formula; symmetry; case; theory; remark; result
hexagonal Ta3AlC2; P63/mmc; substitutional P on the C site, 1 of 16 replaced; DFT-r2SCAN; -; average DOS within approximately ±0.4 eV of the Fermi level 0.223 states/eV per atom
CaZnPH; R-3m; (11-20) surface, 4.0 Å film; DFT-HSE06; -; computed E_g 2.73 eV
monoclinic Ba2Sr8Mg; C2/m; -; DFT-r2SCAN; -; "unit-cell edge length a 19.96 Å; b 6.556 Å; cell parameter along the c axis 10.12 Å; density ρ 2.789 g/cm³; mean nearest-neighbour (NN) spacing 3.933 Å; angle β between the conventional lattice vectors a and c 115.9 degrees"
monoclinic TlIn2N3O6; C2; -; MACE-MPA-0 (machine-learned potential); doubtful: it relaxed to a cell whose proportions differ from the given one's by over 8%; V/N 17.7 Å³/atom
K2NiO2; -; (110) surface slab, thickness ≈ 11 Å, Mn substituted for the outermost Ni; DFT-HSE06; -; VBM depth below vacuum 4.04 eV
CsCl-type rhodium aluminide; -; -; SOGGA; -; "isotropic Poisson ratio (VRH) 0.278; polycrystalline longitudinal elastic wave velocity v_l 6.677 km/s; S-wave velocity of the polycrystalline material 3.701 km/s; Debye temperature from elastic constants 521.5 K"
orthorhombic Ca2LaIr; Pnma; -; mBEEF; doubtful: it includes the strain energy of another functional's geometry; enthalpy of formation -0.36 eV/atom
trigonal SrLaCu2Sb2; P-3m1; -; MACE-MPA-0 (machine-learned potential); -; lowest q = 0 optical phonon frequency ν_opt (minus sign if imaginary) 67.79 cm^-1
monoclinic CdHgMg3Se5; Cm; -; DFT-r2SCAN; -; "photon energy at which the absorption coefficient reaches 10 μm⁻¹ 3.061 eV; 589 nm reflectivity 17.79 %; refractive index at 589 nm 2.439; optical constant k at λ = 589 nm 0.199; refractive index at 193 nm 2.033; optical constant k at λ = 193 nm 1.786"
monoclinic Sc6SiSe3S2; C2/m; (010) surface plane, film 11.2 angstroms in thickness; HSEsol; -; computed E_g 0.00 eV
tetragonal Y5AgIn4; P4/mmm; substitutional Cd on the In site (14-fold site), 1 of 16 replaced; DFT-r2SCAN; -; average DOS within approximately ±0.4 eV of the Fermi level 0.637 states/eV per atom
tetragonal SrLaGe4; I-4m2; (100) surface plane, film 6.7 angstroms in thickness; DFT-PBEsol; -; "mean nearest-neighbour (NN) spacing 2.701 Å; separation of the film's two opposite outermost atomic planes 5.112 Å; shortest nearest-neighbor distance 2.451 Å"